First-principles data

compound & space group & case & functional & remark & result \\
\hline
intermetallic ZrPdNiSn & F-43m, #216 & - & r2SCAN-L & - & near-Fermi-level density of states (DOS, window half-width ≈ 0.2 eV) 0.508 states/eV per atom; average Fermi velocity 4.126 10⁵ m/s \\
intermetallic YScGa & P4/nmm, #129 & (100)-oriented surface, 12.7 Å thick & DFT-PBEsol & - & near-Fermi-level density of states (DOS, window half-width ≈ 0.2 eV) 1.490 states/eV per atom \\
intermetallic SrIrNiZn & - & film, in (11-20) orientation,, approximately 8 Å thick & DFT-r2SCAN & - & near-Fermi-level density of states (DOS, window half-width ≈ 0.2 eV) 0.662 states/eV per atom \\
cobalt zinc silicide Co$_2$ZnSi & P4/mmm, #123 & - & DFT-PBEsol & - & near-Fermi-level density of states (DOS, window half-width ≈ 0.2 eV) 0.517 states/eV per atom; average Fermi velocity 3.247 10⁵ m/s; arithmetic mean of the Voigt and Reuss shear moduli 92.24 GPa; E$_{VRH}$ 240.8 GPa; elastic modulus C$_{11}$ 339.3 GPa; elastic modulus C$_{12}$ 131.0 GPa \\
intermetallic CaCoGa$_4$ & Pmma, #51 & (001)-oriented surface, 20.3 Å thick & DFT-PBEsol & - & near-Fermi-level density of states (DOS, window half-width ≈ 0.2 eV) 0.434 states/eV per atom \\
tantalum tungsten silicide TaWSi$_4$ & P4/mmm, #123 & (101)-oriented surface, 12.0 Å thick & DFT-PBEsol & - & near-Fermi-level density of states (DOS, window half-width ≈ 0.2 eV) 0.435 states/eV per atom \\
intermetallic TiTa$_8$ & I4/mmm, #139 & (100)-oriented surface, 4.9 Å thick & DFT-r2SCAN & doubtful & near-Fermi-level density of states (DOS, window half-width ≈ 0.2 eV) 0.818 states/eV per atom \\
Sc3CoIn & P63/mmc & (10-10) surface, 11.8 Å film & DFT-HSE06 & - & near-Fermi-level density of states (DOS, window half-width ≈ 0.2 eV) 0.585 states/eV per atom \\
rhodium palladium oxide RhPdO$_2$ & R-3m, #166 & (10-10)-oriented surface, 5.2 Å thick & HISS & - & near-Fermi-level density of states (DOS, window half-width ≈ 0.2 eV) 0.239 states/eV per atom \\
intermetallic Ta$_2$RuAl$_3$ & P6$_3$/mmc, #194 & (10-10)-oriented surface, 8.8 Å thick & DFT-PBEsol & - & near-Fermi-level density of states (DOS, window half-width ≈ 0.2 eV) 0.639 states/eV per atom \\
SrLa4Se5 & I4/mmm & - & BEEF-vdW & - & near-Fermi-level density of states (DOS, window half-width ≈ 0.2 eV) 0.636 states/eV per atom \\
Mg3La4Sc & - & (110) film, about 11 Å thick, with Y for the outermost La & DFT-r2SCAN & - & near-Fermi-level density of states (DOS, window half-width ≈ 0.2 eV) 1.335 states/eV per atom \\